Calculated properties

formula; space group; theory; result
trigonal Ga2Ag7; P-31m, no. 162; r2SCAN; "average volume of silver atoms by Bader partitioning 17.4 Å3; average volume of gallium atoms by Bader partitioning 15.9 Å3"
monoclinic SnBaO2; P2_1/c, no. 14; r2SCAN; "average volume of barium atoms by Bader partitioning 24.7 Å3; average volume of tin atoms by Bader partitioning 23.2 Å3; average volume of oxygen atoms by Bader partitioning 15.7 Å3"
tetragonal BiGa2Pd9; P4/mmm, no. 123; r2SCAN; "average volume of palladium atoms by Bader partitioning 15.9 Å3; average volume of gallium atoms by Bader partitioning 12.1 Å3; average volume of bismuth atoms by Bader partitioning 18.2 Å3"
rhombohedral NpIn2HgCl6; R3, no. 146; r²SCAN+U; "average volume of mercury atoms by Bader partitioning 49.2 Å3; average volume of indium atoms by Bader partitioning 31.8 Å3; average volume of neptunium atoms by Bader partitioning 18.3 Å3; average volume of chlorine atoms by Bader partitioning 34.4 Å3"